Compound	Case	Functional	Remark	Result
single gas-phase pair of neutral Mg and Bi atoms	CM-frame energies, classical scattering off the repulsive wall of the lowest electronic state found	scalar-relativistic r²SCAN	not checked against measurements	MTCS at 100 eV 4.17 Å²; MTCS at 300 eV 2.53 Å²; MTCS at 1000 eV 1.30 Å²; MTCS at 3000 eV 0.645 Å²
isolated system of two neutral silicon atoms	CM-frame energies, classical scattering off the repulsive wall of the lowest electronic state found	scalar-relativistic Hartree-Fock	not checked against measurements	MTCS at 100 eV 2.79 Å²; MTCS at 300 eV 1.47 Å²; MTCS at 1000 eV 0.680 Å²; MTCS at 3000 eV 0.269 Å²
single gas-phase pair of neutral Cu and Rh atoms	CM-frame energies, classical scattering off the repulsive wall of the lowest electronic state found	scalar-relativistic ωB97M-V	not checked against measurements	MTCS at 100 eV 3.97 Å²; MTCS at 300 eV 2.53 Å²; MTCS at 1000 eV 1.41 Å²; MTCS at 3000 eV 0.773 Å²
single gas-phase pair of neutral Ne and Cs atoms	CM-frame energies, classical scattering off the repulsive wall of the lowest electronic state found	scalar-relativistic CCSD(T)	not checked against measurements	MTCS at 100 eV 3.63 Å²; MTCS at 300 eV 2.17 Å²; MTCS at 1000 eV 1.08 Å²
an isolated pair of neutral Li and Tl atoms	lowest electronic state found, classical scattering by the repulsive part of the potential, by centre-of-mass energy	scalar-relativistic LDA	not checked against measurements	MTCS at 100 eV 2.37 Å²; MTCS at 300 eV 1.26 Å²; MTCS at 1000 eV 0.561 Å²; MTCS at 3000 eV 0.237 Å²
single gas-phase pair of neutral Mn and Fe atoms	CM-frame energies, classical scattering off the repulsive wall of the lowest electronic state found	scalar-relativistic PBE0	not checked against measurements	MTCS at 100 eV 2.85 Å²; MTCS at 300 eV 1.81 Å²; MTCS at 1000 eV 1.00 Å²; MTCS at 3000 eV 0.530 Å²
single gas-phase pair of neutral Ne and Se atoms	CM-frame energies, classical scattering off the repulsive wall of the lowest electronic state found	scalar-relativistic r²SCAN	not checked against measurements	MTCS at 100 eV 2.75 Å²; MTCS at 300 eV 1.67 Å²; MTCS at 1000 eV 0.808 Å²; MTCS at 3000 eV 0.365 Å²
single gas-phase pair of neutral Al and Mo atoms	CM-frame energies, classical scattering off the repulsive wall of the lowest electronic state found	scalar-relativistic CCSD(T)	not checked against measurements; less sure, as one determinant describes the pair poorly	MTCS at 300 eV 2.19 Å²; MTCS at 1000 eV 1.05 Å²; MTCS at 3000 eV 0.501 Å²
single gas-phase pair of neutral In and Os atoms	CM-frame energies, classical scattering off the repulsive wall of the lowest electronic state found	scalar-relativistic Hartree-Fock	not checked against measurements	MTCS at 100 eV 5.66 Å²; MTCS at 300 eV 3.62 Å²; MTCS at 1000 eV 2.08 Å²; MTCS at 3000 eV 1.18 Å²
single gas-phase pair of neutral P and Ar atoms	CM-frame energies, classical scattering off the repulsive wall of the lowest electronic state found	scalar-relativistic LDA	not checked against measurements	MTCS at 100 eV 3.33 Å²; MTCS at 300 eV 1.84 Å²; MTCS at 1000 eV 0.791 Å²; MTCS at 3000 eV 0.338 Å²
single gas-phase pair of neutral K and In atoms	CM-frame energies, classical scattering off the repulsive wall of the lowest electronic state found	scalar-relativistic r²SCAN	not checked against measurements	MTCS at 100 eV 4.51 Å²; MTCS at 300 eV 2.64 Å²; MTCS at 1000 eV 1.38 Å²; MTCS at 3000 eV 0.684 Å²
single gas-phase pair of neutral Cu and Cs atoms	CM-frame energies, classical scattering off the repulsive wall of the lowest electronic state found	scalar-relativistic MP2	not checked against measurements	MTCS at 100 eV 4.41 Å²
single gas-phase pair of neutral Sc and Ag atoms	CM-frame energies, classical scattering off the repulsive wall of the lowest electronic state found	scalar-relativistic Hartree-Fock	not checked against measurements	MTCS at 100 eV 4.13 Å²; MTCS at 300 eV 2.50 Å²; MTCS at 1000 eV 1.37 Å²; MTCS at 3000 eV 0.698 Å²
single gas-phase pair of neutral Ne and Sr atoms	CM-frame energies, classical scattering off the repulsive wall of the lowest electronic state found	scalar-relativistic ωB97M-V	not checked against measurements	MTCS at 100 eV 3.15 Å²; MTCS at 300 eV 1.79 Å²; MTCS at 1000 eV 0.885 Å²; MTCS at 3000 eV 0.397 Å²
an isolated pair of neutral Al atoms	lowest electronic state found, classical scattering by the repulsive part of the potential, by centre-of-mass energy	scalar-relativistic CCSD(T)	not checked against measurements	MTCS at 100 eV 2.59 Å²; MTCS at 300 eV 1.39 Å²; MTCS at 1000 eV 0.608 Å²; MTCS at 3000 eV 0.239 Å²
single gas-phase pair of neutral Ge and Bi atoms	CM-frame energies, classical scattering off the repulsive wall of the lowest electronic state found	scalar-relativistic LDA	not checked against measurements	MTCS at 100 eV 4.92 Å²; MTCS at 300 eV 3.22 Å²; MTCS at 1000 eV 1.85 Å²; MTCS at 3000 eV 1.02 Å²